DFT results

BHCl adsorbed on Mo(110) / rev-vdW-DF2 / shortest B–Mo bond length between adsorbate and surface 2.13 Å / shortest H–Mo bond length between adsorbate and surface 1.95 Å / shortest Cl–Mo bond length between adsorbate and surface 2.75 Å / r(B–H) within the adsorbate 1.28 Å / r(B–Cl) within the adsorbate 1.82 Å